With r2SCAN meta-GGA, we obtain for Pd3AuSn (C2/c, monoclinic) an electrons per atom (filled shells, Pd 4d) of 9.4, a band centre from the Fermi level (filled shells, Pd 4d) of -2.79 eV, an electrons per atom (filled shells, Au 5d) of 9.7, a band centre from the Fermi level (filled shells, Au 5d) of -4.58 eV, an electrons per atom (filled shells, Sn 5s) of 1.4 and a band centre from the Fermi level (filled shells, Sn 5s) of -8.16 eV.
Calculations on Ru4Ir5 (I4/mmm, tetragonal) with r2SCAN meta-GGA yield a states at the Fermi level per eV per atom of its element (Ru 4d) of 0.91 and a states at the Fermi level per eV per atom of its element (Ir 5d) of 0.75.
Calculations on Ni3Al2 (Fdd2, orthorhombic) with r2SCAN meta-GGA yield a reflectance (450 nm) of 42 %, a reflectance (550 nm) of 51 %, a reflectance (633 nm) of 53 % and a reflectance (650 nm) of 53 %.
Calculations on KCePuS4 (Imma, orthorhombic) with r2SCAN+rVV10 yield an energy of formation of -1.94 eV per atom.
Calculations on Sc6C2Bi3 (I4/mmm, tetragonal) with r2SCAN meta-GGA yield a mean Bader charge (Sc) of 1.58 e, a mean Bader charge (C) of -2.15 e and a mean Bader charge (Bi) of -1.74 e.
Calculations on PbScInCl6 (P312, trigonal) with r2SCAN+rVV10 yield an electron mass (in the ab plane) of 14 m_e and an electron mass (along c) of 3.0 m_e.
Calculations on La3Cu3Sb4 (I-43d, cubic) with r2SCAN meta-GGA yield a nearest neighbours (Cu–Sb) of 2.74 Å and a nearest neighbours (La–Cu) of 3.03 Å.
With r2SCAN meta-GGA, we obtain for V11Ru (Immm) a reflectance (450 nm) of 53 %, a reflectance (550 nm) of 58 %, a reflectance (633 nm) of 57 % and a reflectance (650 nm) of 57 %.
Calculations on MnRu5Al4 (P4/mmm, tetragonal) with r2SCAN meta-GGA yield a net moment of 0.00 μB per atom.
With r2SCAN+U shifted to the HSE06 gap, we obtain for TlUCl6 (C2/m) an onset of direct absorption at 1 per μm of 3.89 eV, a calculated onset above band gap of 0.29 eV, an onset of direct absorption at 10 per μm of 4.06 eV, a direct absorption at 589 nm of 0.00 per μm and an efficiency of an ideal solar cell 0.5 μm thick by direct absorption of 0.1 %.
Calculations on Ag2MoO4 (Cm, monoclinic) with r2SCAN shifted to the HSE06 gap yield an onset of direct absorption at 1 per μm of 3.62 eV, a calculated onset above band gap of 0.56 eV, an onset of direct absorption at 10 per μm of 4.01 eV, a direct absorption at 589 nm of 0.00 per μm and an efficiency of an ideal solar cell 0.5 μm thick by direct absorption of 0.9 %.
With r2SCAN meta-GGA, we obtain for GaCr2V2Se8 (Imm2) a mean Bader charge (Ga) of 1.08 e, a mean Bader charge (Cr) of 1.24 e, a mean Bader charge (V) of 1.39 e and a mean Bader charge (Se) of -0.79 e.
With r2SCAN meta-GGA, we obtain for La4Ti3O12 (P-1, triclinic) an elastic constant (C45) of -0.9 GPa, an elastic constant (C46) of -6.6 GPa and an elastic constant (C56) of 1.6 GPa.
With r2SCAN meta-GGA, we obtain for La3Co4Ga2 (C2/m, monoclinic) an energy of formation of -0.23 eV per atom.
Calculations on ErMgInS4 (Imma, orthorhombic) with r2SCAN meta-GGA yield a volume of 23.1 Å³ per atom.
With r2SCAN meta-GGA, we obtain for Y2Sc (R3m, rhombohedral) a reflectance (450 nm) of 54 %, a reflectance (550 nm) of 56 %, a reflectance (633 nm) of 55 % and a reflectance (650 nm) of 56 %.
Calculations on Hf2Mn5AlB2 (P4/mbm, tetragonal) with r2SCAN meta-GGA yield a sizes of spin moments (with spin-orbit coupling, Hf) of 0.26 μB, a sizes of spin moments (with spin-orbit coupling, B) of 0.18 μB and a net spin moment (with spin-orbit coupling) of 9.20 μB per formula unit.
With r2SCAN meta-GGA, we obtain for Au7Ga (Fm-3m, cubic) a volume of 17.4 Å³ per atom.
Calculations on Ac3GeSe2 (Immm, orthorhombic) with r2SCAN+rVV10 yield an interband ε2 (3 eV) of 5.5 and an interband ε2 (5 eV) of 7.6.
With r2SCAN meta-GGA, we obtain for SrZnIn2 (Cmcm, orthorhombic) a mean Bader charge (Sr) of 1.38 e, a mean Bader charge (Zn) of -0.44 e and a mean Bader charge (In) of -0.47 e.
With r2SCAN meta-GGA, we obtain for Ba5Al5Si (P-6m2, hexagonal) a permittivity at 633 nm (ε1) of 2.9 and a permittivity at 633 nm (ε2) of 20.
With r2SCAN meta-GGA, we obtain for Sc4PtCu3 (R-3m, rhombohedral) a reflectance (450 nm) of 26 %, a reflectance (550 nm) of 40 %, a reflectance (633 nm) of 54 % and a reflectance (650 nm) of 56 %.
Calculations on ScWMo (Imma, orthorhombic) with r2SCAN meta-GGA yield an interband ε2 (0.5 eV) of 93, an interband ε2 (0.75 eV) of 67, an interband ε2 (1 eV) of 34, an interband ε2 (1.25 eV) of 26, an interband ε2 (1.5 eV) of 26 and an interband ε2 (2 eV) of 36.
Calculations on Rb2GeSe3 (P-1) with r2SCAN+rVV10 yield a calculated least direct gap of 2.01 eV.